DFT results

bare Ru(0001) slab, C atom (in C14H18Ru; bonded to H and 2 C, and to Ru of the surface; C-C 1.43 to 1.47 Å, C-surface Ru 2.19 Å) of reacted Ru(EtCp)2 (rearranged), adsorbed at an areal density of 0.99/nm²
functional: PBEsol ΔSCF on r2SCAN+rVV10 geometries
remark: its lab check passed, but had no case like this; other products may be lower
EB(C 1s) (EF = 0, calibrated to one experimental line): 283.83 eV

cubic diamond (carbon), boron–oxygen defect pair (B_C–O_C), 0 charge state, S = 1/2, symmetry close to Cs
functional: HSE06
total net spin on boron atoms: 0.00 electrons
total net spin on carbon atoms: 0.91 electrons
total net spin on oxygen atoms: 0.09 electrons